Calculated properties

* Pt₄ZrY [#216], at 15 GPa: WC calculated energy gap 0.0 eV
* Sn₃MgO₄ [#25], at 4.5 GPa: r2SCAN+rVV10 (remark: doubtful: the gap is so narrow that the bands may be crossed or inverted) calculated energy gap 0.1 eV
* TiBi₂ZnO₆ [#99]: LDA calculated energy gap 1.5 eV
* Bi₂TlRbO₄ [#5]: PBE calculated energy gap 2.0 eV
* Hf₂AlKO₆ [#38]: r2SCAN0 calculated energy gap 5.5 eV
* GaReBe₄ [#216], +3% uniaxial strain along [111]: PBEsol calculated energy gap 0.0 eV
* selenium [#152]: HSE06 calculated energy gap 1.1 eV; vs measured: band gap 1.74 eV (hexagonal, 300 K)
* Al₂InP₃ [#44]: LDA calculated energy gap 1.4 eV